| Compound | Space group | Functional | Electron effective mass [m₀] |
|---|---|---|---|
| CsRbGd2S4 | #187 | r2SCAN+rVV10 | 0.61 |